DFT results

At the DFT-LDA level, IrCuAl2 [P-6m2] shows a formation energy of -0.36 eV per atom.
According to GGA-PBEsol, Pb2SnS3 [P-3m1] has a formation energy of -0.52 eV per atom.
According to MS1, HfFe4Pd [F-43m] has a formation energy of -0.23 eV per atom.
According to AM05, Zn2PAt [I-42d] (remark: doubtful: it includes the strain energy of another functional's geometry) has a formation energy of -0.33 eV per atom.
At the MS0 level, CsInBr3 [Imm2] shows a formation energy of -1.40 eV per atom.
At the r2SCAN meta-GGA level, Cr2CoAl3 [P4/mmm] (remark: not the ground state) shows a formation energy of -0.24 eV per atom.
According to PET-OMAD-S (machine-learned potential), HfPtPdAg [I-4m2] has a formation energy of -0.71 eV per atom.
At the HSE06 hybrid DFT level, TaVMoRh [F-43m] shows a formation energy of -0.30 eV per atom.
According to AM05, BaAuPb3 [I4mm] has a formation energy of -0.36 eV per atom.
According to rVV10, Sn2ZrF8 [C2/m] has a formation energy of -3.07 eV per atom.
According to GGA-PBEsol, BaSWO6 [P3] has a formation energy of -2.13 eV per atom.
According to r2SCAN meta-GGA, TiRhCu2 [P4/nmm] has a formation energy of -0.35 eV per atom.
At the r2SCAN+D3(BJ)-ATM level, MoNbCN [P2_1/m] shows a formation energy of -0.56 eV per atom.
According to MACE-MPA-0 (machine-learned potential), BaSiP2O8 [C2/m] has a formation energy of -2.77 eV per atom.
At the HSE06 hybrid DFT level, Au3Si [P6_3/mmc] shows a formation energy of 0.20 eV per atom.
At the DFT-LDA level, Cs2Ag2ZrS4 [C222] (remark: doubtful: it includes the strain energy of another functional's geometry) shows a formation energy of -1.14 eV per atom.
At the HSE06 hybrid DFT level, Tl3InP2As2 [C2] shows a formation energy of 0.00 eV per atom.
According to WC, Pt6Al2B [Fm-3m] (remark: doubtful: it includes the strain energy of another functional's geometry) has a formation energy of -0.57 eV per atom.
According to SevenNet-l3i5 (machine-learned potential), Hf2CO [I4_1/amd] has a formation energy of -1.71 eV per atom.
At the rev-vdW-DF2 level, Ta4RhAu3 [I4/mmm] (remark: doubtful: it includes the strain energy of another functional's geometry) shows a formation energy of -0.21 eV per atom.
According to MACE-MPA-0 (machine-learned potential), Sc3Mn2Zn [P4/mmm] has a formation energy of -0.11 eV per atom.
At the HSE06 hybrid DFT level, Cu3Ag [Cmmm] shows a formation energy of 0.08 eV per atom.
According to MS0, MgHfIrAl [F-43m] has a formation energy of -0.54 eV per atom.
At the r2SCAN meta-GGA level, SrPbSb2O4Cl2 [Amm2] shows a formation energy of -1.89 eV per atom.